Simulation summary

DFT-PBEsol gives a substitutional Cl impurity at the Se site (Cl_Se) in a sheet of TaSe₂ (sublattice concentration 1/24) a computed gap between filled and empty levels of 0.000 eV.

DFT-HSE06 predicts that a substitutional Al impurity at the Ge site (Al_Ge) (site 1 of 3) in CaGe₃S₄ (Pm) (16.7% Al-doped) has a computed gap between filled and empty levels of 0.000 eV.